Computed values

[PBEsol] (111)-oriented fluorite-type platinum dialuminide surface, 3.4-Å-thick slab: density of states within about 0.2 eV of the Fermi energy = 0.548 states/eV per atom